- LuHf2ZrN5 (space group Cmc21): DFT-r2SCAN magnetization M 0.00 μB/atom